1. Na2Li3F5 [I4/mmm], +3% isotropic strain within the (001) plane: PET-MAD-S 1.6 (machine-learned potential) elastic strain energy 6.596 meV per atom, average in-plane stress (tensile positive) 3.223 GPa
2. InAuSb2 [R3m]: PET-MAD-S 1.6 (machine-learned potential) (remark: without LO-TO splitting) ω_max(Γ) 166 cm-1